Calculated properties

With HSE06 hybrid DFT, we obtain for ordered MgSn0.5Si0.5N2 in #121 (under 3 GPa pressure) an a-axis length of 4.474 Å, a cell length c of 9.420 Å, a D_calc of 4.429 g/cm^3, a mean nearest-neighbour (NN) spacing of 1.868 Å, a smallest first-neighbour distance of tin of 2.067 Å and a longest Sn–neighbour distance in the first coordination sphere of 2.067 Å.
With vdW-DF-C09, we obtain for Ga4TeSe3 in Cm (+2.4% uniaxial strain along [010]) a calculated lowest direct bandgap of 0.586 eV.
With MACE-MPA-0+D3(BJ) (machine-learned potential), we obtain for ordered Mg0.25Hg0.75Se0.75Te0.25 in #38 a mean atomic volume of 30.3 A^3/atom.
With DFT (PBEsol), we obtain for kyanite (Al2SiO5) (+1% biaxial strain parallel to (001)) (remark: doubtful: a label or description may not fit the structure that was computed) an effective mass of electrons of 0.40 m₀.
Calculations on HfNb2WC4 in #160 with HSE06 hybrid DFT yield a calculated VBM–CBM gap of 0.00 eV.
Calculations on Co3Pt in #187 with r2SCAN+rVV10 yield a mean atomic volume of 12.1 A^3/atom.
With r2SCAN meta-GGA, we obtain for Ba6Zn2CdIn3 in #71 (remark: doubtful: the k-mesh, or the interpolation on it, may be too coarse) an a-axis length of 5.942 Å, a cell length b of 8.433 Å and a cell length c of 17.82 Å.
Calculations on FeNi2Co9N3 in #164 with SevenNet-l3i5 (machine-learned potential) (remark: without LO-TO splitting) yield a highest Γ-point phonon frequency of 518 1/cm.
With DFT (PBEsol), we obtain for DyCu2Ga2 in I4/mmm (on the lattice of DyCu2Si2) a net magnetic moment μ of 0.98 μB per atom.
Calculations on Cr3Se4 in P-1 (+3% biaxial strain in the (001) plane, other dimensions held) with PBEsol+DMFT yield a largest long-lived d-shell local moment in the paramagnetic state of 3.539 μ_B and a maximum instantaneous local moment of a d shell of 3.740 μ_B.
Calculations on LiBSe2 in I-42d (-0.5% uniaxial strain along [001]) with DFT (PBEsol) yield an effective mass of electrons of 0.40 m₀.
Calculations on FeCo4Pt6Mn in #25 with r2SCAN meta-GGA yield a net magnetic moment μ of 1.43 μB per atom.
With r2SCAN meta-GGA, we obtain for HfPdSb in #189 (+1% biaxial strain parallel to (0001)) an a-axis length of 7.050 Å, a cell length c of 4.095 Å, a D_calc of 11.50 g/cm^3, a mean nearest-neighbour (NN) spacing of 2.735 Å, a smallest first-neighbour distance of antimony of 2.638 Å and a longest Sb–neighbour distance in the first coordination sphere of 2.956 Å.
With PET-OMat-S (machine-learned potential), we obtain for Pd2Au8InSn in #2 (-1.5% biaxial strain parallel to (001)) a mean atomic volume of 18.1 A^3/atom.
Calculations on Rh4CuAl5 in P4/mmm (+1.2% biaxial strain in the (001) plane) with r2SCAN meta-GGA yield a relative change in the (001) interplanar spacing of -1.035 %.
Calculations on Au2InBi in #47 with r2SCAN meta-GGA yield a mean atomic volume of 24.4 A^3/atom.
Calculations on Au2InBi2 in #194 (under 4 GPa pressure) with BLYP yield a density of states within about 0.2 eV of the Fermi energy of 0.350 states/eV per atom.
With HSE06 hybrid DFT, we obtain for Co3PtAl4 in Pmmm (on the lattice of Ru3PtAl4) a density of states within about 0.2 eV of the Fermi energy of 0.224 states/eV per atom, a spin polarisation near the Fermi level of 0.26 % and a maximum site-projected spin moment of 1.518 μ_B.
Calculations on AlB2N3 in #12 (under 0.5 GPa pressure) with vdW-DF (remark: doubtful) yield a hole effective mass m_h* harmonically averaged over directions of 1.082 m₀.
Calculations on Pb6CdSTe6 in #160 with PET-MAD-S 1.6 (machine-learned potential) yield a bulk modulus B_0 of 42 GPa.
With r2SCAN meta-GGA, we obtain for Mg4In4Al in #8 a D_calc of 4.800 g/cm^3, a mean nearest-neighbour (NN) spacing of 3.076 Å, an a-axis length of 13.66 Å, a cell length b of 4.323 Å, a cell length c of 9.447 Å and a lattice angle β of the conventional cell of 133.6 deg.
Calculations on InAl5PSb5 in P3m1 with revPBE0 yield a mean atomic volume of 28.9 A^3/atom.
With r2SCAN meta-GGA, we obtain for Cr4Cu2CN in #25 (-1.5% uniaxial deformation along [001]) (remark: doubtful) a density of states within about 0.2 eV of the Fermi energy of 0.703 states/eV per atom, a spin polarisation near the Fermi level of -17.40 % and a maximum site-projected spin moment of 2.310 μ_B.
Calculations on Ta2GeSeTe in #156 with vdW-DF-cx yield a density of states within about 0.2 eV of the Fermi energy of 0.325 states/eV per atom.